DFT results

At the PBEsol level, Hg3Zn2S5 (space group Cm) (remark: doubtful: the gap is so narrow that the bands may be inverted) shows a hole mass (harmonic mean over directions) of 0.107 m_e. At the r2SCAN level, KGaBr6 (space group P1) (remark: doubtful: two programs disagree under PBEsol) shows a hole mass (harmonic mean over directions) of 3.732 m_e. At the TM level, ScGeNO2 (space group I212121) shows a hole mass (harmonic mean over directions) of 1.319 m_e. At the LAK level, ZrPtSSe3 (space group Pm) shows a hole mass (harmonic mean over directions) of 0.627 m_e. According to HSE06, Sr2ScIn3O8 (space group R-3m) (with the lattice vectors of Sr2In3GaO8) (remark: doubtful) has a hole mass (harmonic mean over directions) of 1.800 m_e. According to PBEsol, Cs2TeCl4Br2 (space group I4/mmm) has a hole mass (harmonic mean over directions) of 1.454 m_e, a shear modulus (Hill average) of 6.23 GPa, a Young's modulus (Hill average) of 15.75 GPa, an elastic constant C11 of 20.09 GPa and an elastic constant C12 of 5.46 GPa. At the r2SCAN level, MnZnGa4O8 (space group F-43m) (under biaxial strain of -1% in the (111) plane) (remark: doubtful) shows a hole mass (harmonic mean over directions) of 3.518 m_e. According to r2SCAN+D3(BJ), C2H6Hg (space group P21/c) (at 0.5 GPa) (remark: doubtful) has a hole mass (harmonic mean over directions) of 1.927 m_e. At the r2SCAN+D3(BJ) level, C2H8ClNOGe (space group P-1) (remark: doubtful) shows a hole mass (harmonic mean over directions) of 4.714 m_e. According to r2SCAN, In3Y4BN8 (space group P3m1) (pressurized to 2.5 GPa) has a hole mass (harmonic mean over directions) of 4.292 m_e. According to r2SCAN, SrCu2SiS4 (space group P-42c) (pressurized to 4.5 GPa) has a hole mass (harmonic mean over directions) of 1.396 m_e. At the r2SCAN level, SnSi3O8 (space group C2) (+4.5% biaxial strain in the (001) plane) (remark: doubtful: the cells may differ in a second way, such as a distortion that only some of them made, so their differences needn't come from the stated change) shows a hole mass (harmonic mean over directions) of 4.711 m_e and an energy relative to the unstrained cell of 2.983 meV/atom. According to PBEsol, La3TaSe7 (space group Cmcm) has a hole mass (harmonic mean over directions) of 0.227 m_e. According to LDA, Sn3Si2GeN8 (space group Cm) has a hole mass (harmonic mean over directions) of 0.709 m_e. According to optB88-vdW, CsLuCdSe3 (space group Cmcm) has a hole mass (harmonic mean over directions) of 0.454 m_e. At the r2SCAN+D3(BJ) level, Sn2S3Se (space group P-1) shows a hole mass (harmonic mean over directions) of 1.762 m_e. At the rVV10 level, C5FeO5 (space group C2/c) (remark: doubtful) shows a hole mass (harmonic mean over directions) of 5.857 m_e. According to vdW-DF2, NaAg2LaP2 (space group P-3m1) has a hole mass (harmonic mean over directions) of 0.161 m_e. At the r2SCAN level, Cu3TaSe4 (space group I-42m) shows a hole mass (harmonic mean over directions) of 0.680 m_e. According to PBEsol, CsKIn2F6 (space group R3) has a hole mass (harmonic mean over directions) of 1.620 m_e. According to r2SCAN, CdSiCl6 (space group R-3) has a hole mass (harmonic mean over directions) of 1.850 m_e, a shear modulus (Hill average) of 18.74 GPa, a Young's modulus (Hill average) of 47.54 GPa, an elastic constant C11 of 53.71 GPa and an elastic constant C12 of 16.46 GPa. According to BEEF-vdW, LiNbO3-type ZnSnO3 (space group R3c) (+0.75% biaxial strain in the (11-20) plane) (remark: doubtful) has a hole mass (harmonic mean over directions) of 2.759 m_e. At the BLYP level, ZrO2 (space group Pca21) shows a hole mass (harmonic mean over directions) of 1.892 m_e. At the r2SCAN+D3(BJ) level, C6HF5O (space group Cc) (remark: doubtful) shows a hole mass (harmonic mean over directions) of 6.719 m_e.